Task: estimate the HSE06 result for In on Sn's site next to Nb on Sn's site in rutile SnO2 in P42/mnm (charge +1, spin 1/2, about Cs symmetry, nucleus: Sn with 6 O at 1.99 to 2.16 Å, 2.16 Å from the atom with the most spin) (remark: the isotropic part lacks core polarization).
Answer: isotropic ¹¹⁹Sn hyperfine coupling constant A_iso 113 MHz and anisotropic ¹¹⁹Sn hyperfine coupling constant b (A∥ = a + 2b) 4.51 MHz